Computed values

Calculations on the reaction CH2OH* → HCHO* + H* on Mo(110) with RPBE//rev-vdW-DF2 (remark: not checked against measurements) yield a ΔE_rxn (species adsorbed separately) of -1.11 eV. Calculations on the elementary step CHCCHCHCHC* → CHCCH* + CHCHC* on Si-terminated IrSi(011) (b < a < c setting) with optB88-vdW//rev-vdW-DF2 (remark: not checked against measurements) yield a ΔE_rxn (species adsorbed separately) of 0.27 eV. Calculations on the reaction Ru(tmm)(CO)3 → Ru(tmm)(CO)2* + CO* (Ru(tmm)(CO)3 = tricarbonyl(trimethylenemethane)ruthenium) at a full inhibitor layer of ethanethiol (bound by EtSH → C2H5S* + ½ H2; 6.1 per nm²), less one molecule per cell, on bare copper(111) (1.48 nm² of surface per supercell) with rev-vdW-DF2//r2SCAN+rVV10 (remark: not checked against measurements; a surface atom is drawn up, over an unknown barrier) yield a reaction energy from the separated reactants to the adsorbed products of 1.01 eV. With optB88-vdW//rev-vdW-DF2, we obtain for the surface reaction RuCl2(CO)3* + O* ⟶ RuCl2(CO)2* + CO2* on the Ru(0001) slab (remark: this method puts whole depositions too far uphill) a ΔE_rxn (species adsorbed separately) of 0.82 eV. Calculations on MoO(NH2)Cl3* dissociation to MoO(NH2)Cl2* and Cl* on the Mo/N termination of β-Mo2N(001) with RPBE//rev-vdW-DF2 (remark: this method puts whole depositions too far uphill) yield a ΔE_rxn (species adsorbed separately) of -0.62 eV. With r2SCAN+rVV10//rev-vdW-DF2, we obtain for the dissociation of adsorbed CH3CH(CH3)NC(CH3)N into adsorbed CH3C(CH3)NC(CH3)N and H on the Co/Si-terminated CoSi(100) surface (remark: not checked against measurements; the energy of spin polarization is rev-vdW-DF2's; the slab's lower magnetic state isn't used) a ΔE_rxn (species adsorbed separately) of 0.54 eV. Calculations on scission of Al(C2H5)I* into Al(C2H5)* and I* on γ-TiAl(110) terminated by Al with RPBE//rev-vdW-DF2 (remark: this method puts whole depositions too far uphill) yield a ΔE_rxn (species adsorbed separately) of -0.03 eV. With RPBE//rev-vdW-DF2, we obtain for the reaction Ir(hfac)(CO)2* → Ir(hfac)(CO)* + CO* on Ir(111) (hfac: hexafluoroacetylacetonate) (remark: this method puts whole depositions too far uphill) a ΔE_rxn (species adsorbed separately) of -0.38 eV. Calculations on the etch step *TiF2 + HCl(g) → *TiF2-Cl + H (on 1 O) (HCl splitting its H-Cl bond) on fluorinated rutile TiO2(110) (5.2 terminal F/nm², 5.2 bridging F/nm²) (before the step, one Ti at the site has bonded neighbors O at 1.86, 1.90, 1.90, 2.02 Å and F at 1.97, 1.97 Å, simulation cell area 1.15 nm²) with RPBE//r2SCAN+rVV10 (remark: not checked against measurements; a surface atom is also pulled from its site; sensitive to the slab's thickness; the surface is metastable, as it has a lower form) yield a product energy with respect to the separated reactants of 1.00 eV. Calculations on the reaction OH* + aniline → NHPh* + H2O on amorphous Al2O3 with 7.2 OH/nm² (1.11 nm² of surface per supercell) with HSE06-D3(BJ)//r2SCAN+rVV10 (remark: not checked against measurements; one patch of a glass that a learned potential made; the slab has a lower form) yield a reaction energy from the separated reactants to the adsorbed products of -0.44 eV, a reaction energy from the separated reactants to the separated products of 0.16 eV and a desorption energy of the gaseous by-product of 0.60 eV. With RPBE//rev-vdW-DF2, we obtain for the surface reaction WBr5* + Zn* ⟶ WBr4* + ZnBr* on the W(110) slab (remark: this method puts whole depositions too far uphill) a ΔE_rxn (species adsorbed separately) of -0.57 eV. Calculations on CCC* dissociation into C2* and C* on the Ru/Si-terminated (110) surface of CsCl-type RuSi with optB88-vdW//rev-vdW-DF2 (remark: not checked against measurements) yield a ΔE_rxn (species adsorbed separately) of 0.12 eV. Calculations on the reaction Si-O + H2O → Si-OH + H-O of one molecule with one Si-O bond in La2Si2O7 in the amorphous state (reaction at Si in 4-fold O coordination, cleaving a representative 1.59 Å bond to O that is linked to 1 Si and 2 La at 95° and 119° to the cleaved bond) with PBE0-D3(BJ) on r2SCAN+rVV10 geometries (remark: the same calculation in r2SCAN+rVV10 missed its lab check on reaction energies; a learned potential made the glass; other bonds change too; the search is unsure in glasses with a metal; the attacked bond doesn't fully break) yield a ΔE_r with respect to the isolated gas molecule and the empty glass host (exothermic if < 0) of 0.61 eV. Calculations on splitting of chemisorbed SiH2Cl2 into adsorbed SiHCl2 and a hydrogen adatom on Si-terminated NiSi2(111) with r2SCAN+rVV10//rev-vdW-DF2 (remark: not checked against measurements) yield a ΔE_rxn (species adsorbed separately) of -0.96 eV. Calculations on the etch step (*O)3Si(OH) + HCl(g) → (*O)3SiCl + H2O(g) (HCl replacing OH) on amorphous SiO2 with 1.4 free OH per nm² (at the Si that starts bonded to O at 1.62, O at 1.64, O at 1.64 and O at 1.66 Å, whose 1.62 Å bond breaks, 1.45 nm² cell) with HSE06-D3(BJ)//r2SCAN+rVV10 with a ωB97M-V cluster correction (remark: not checked against measurements; one patch of a glass that a learned potential made; one site of one small amorphous model; other bonds change too; the surface is metastable, as it has a lower form) yield a reaction energy from separated reactants to separated products of 0.12 eV, a reaction energy from separated reactants to adsorbed products of -0.22 eV and a desorption energy of the gas-phase product of 0.33 eV. With HSE06-D3(BJ)//r2SCAN+rVV10 with a ωB97M-V cluster correction, we obtain for the reaction CH3* + H* → CH4(g) (recombinative desorption) at two neighbouring rebonded atoms at a step's foot (Si-CH3 and Ge-H) on otherwise Cl-covered Si(001)-2×1 with rebonded SB steps (4.73 nm² cell) (remark: not checked against measurements) a ΔE_r to the adsorbed product state, prior to desorption of 1.82 eV.